Task: estimate the r2SCAN+rVV10 result for m-phase ZrO₂ (P21/c) containing yttrium at 6.25% and tantalum at 6.25% of all cations (on a (001) polar-phase template at 0% epitaxial strain, in its own energetically favored orientation, one Zr₂₈Y₂Ta₂O₆₄ quasirandom configuration) (remark: not checked against measurements).
Answer: energy relative to the polar orthorhombic Pca2_1 film -24.7 meV per formula unit

Q: What does r2SCAN+rVV10 give for single-layer MoS₂ with 2.9 adsorbed Cl atoms per nm² (cell area 1.40 nm²) (remark: a rebuilt layer, which a real surface needn't reach; this coverage is unstable against its neighbours, or a lower structure was missed)?
A: The broken back-bond count per simulation cell is 6.